Computed values

| Crystal | Symmetry | Method | E_f [eV atom⁻¹] |
|---|---|---|---|
| Al3NiTa2 | P6_3/mmc | SevenNet-l3i5 (machine-learned potential) | -0.46 |